Computed values

When MgHg2Zn3Te6 (space group Pmm2) (at 1 GPa) is calculated with GLLB-SC, the average electron effective mass is 0.08 mₑ.

When B6As5Sb (space group Pm) is calculated with PBEsol+D3(BJ) (remark: doubtful), the average electron effective mass is 0.28 mₑ.

When tetragonal strontium hafnium oxide (space group I4/mcm) is calculated with SCAN+rVV10, the average electron effective mass is 0.60 mₑ.

When YbTaO4 (ytterbium orthotantalate) (space group I4_1/amd) is calculated with r2SCAN meta-GGA, the average electron effective mass is 0.59 mₑ.

When C8H6O4S2W (space group P-1) (external pressure of 2 GPa) is calculated with rVV10, the average electron effective mass is 3.24 mₑ.

When rock-salt zinc(II) oxide (uniaxial strain ∥ [111]: -1.5%) is calculated with mBJ, the average electron effective mass is 0.30 mₑ. Measurements on unstrained ZnO (hexagonal, P63mc) find an electron mass of 0.27 m_e (300 K).

When C8H18N2Te4 (space group C2/m) is calculated with rev-vdW-DF2, the average electron effective mass is 1.31 mₑ.

When C7H3IN4 (space group P2_1) (external pressure of 4.5 GPa) is calculated with BEEF-vdW (remark: doubtful), the average electron effective mass is 3.05 mₑ.

When monoclinic yttrium orthoniobate is calculated with DFT (PBEsol) (remark: doubtful), the average electron effective mass is 1.33 mₑ.

When GeCO4 (space group I-4) is calculated with mBJ, the average electron effective mass is 0.83 mₑ.

When Rb2Cu2TiS4 (space group P4_2/mcm) (under biaxial strain of -0.5% in the (001) plane) is calculated with DFT (PBEsol), the average electron effective mass is 0.79 mₑ.

When BaSrHf2O6 (space group P4/mmm) is calculated with DFT (PBEsol), the average electron effective mass is 0.46 mₑ.

We ran r2SCAN meta-GGA on AsTaO4 (space group Cmc2_1) and found that its average electron effective mass is 2.40 mₑ.

When Hf3TiO8 (space group R-3m) (at 4 GPa) is calculated with r2SCAN meta-GGA, the average electron effective mass is 2.68 mₑ.

When C14H4S12 (space group P-1) is calculated with r²SCAN+D3(BJ)-ATM, the average electron effective mass is 2.49 mₑ.

When C2N2Se3 (space group Pnma) (external pressure of 3 GPa) is calculated with HSE06+D3(BJ), the average electron effective mass is 0.61 mₑ.